r2SCAN run on Be3CoS4 (space group Pmn21), temperature: 300 (remark: without scattering by spins) finished: lattice thermal conductivity in its best direction at 300 K by the Boltzmann equation in r2SCAN = 38.94 W/(m K), mean lattice thermal conductivity with one isotope of each element at 300 K by the Boltzmann equation in r2SCAN = 37.45 W/(m K), lattice thermal conductivity along a at 300 K by the Boltzmann equation in r2SCAN = 37.01 W/(m K), lattice thermal conductivity along b at 300 K by the Boltzmann equation in r2SCAN = 34.47 W/(m K), lattice thermal conductivity along c at 300 K by the Boltzmann equation in r2SCAN = 38.94 W/(m K)
r2SCAN+U run on Fe2F9 (space group R32) finished: density = 3.55 g/cm³, energy above competing phases = 29 meV/atom
r2SCAN+rVV10 run on Mg3VS4 (space group P63/mmc), (11-22) surface (remark: may be polar) finished: surface energy = 1.3 J/m²
HSE06 run on Sr2Hf2(O2)F10 (space group C2/m) finished: computed band gap = 5.9 eV
PBEsol run on PrZn2N2 (space group P-3m1) (remark: 4f moments left out) finished: magnetic moment = 0.0 μB per atom
Meep, on r2SCAN run on TiMo3N4 (space group P-6m2) finished: wire-grid transmittance at 365 nm = 58 %
r2SCAN+rVV10 run on Y2Sn3Te6 (space group C2/m) finished: bulk modulus = 42 GPa
r2SCAN+rVV10 run on MgBe3Se4 (110) (space group I-42m) finished: surface energy = 0.6 J/m²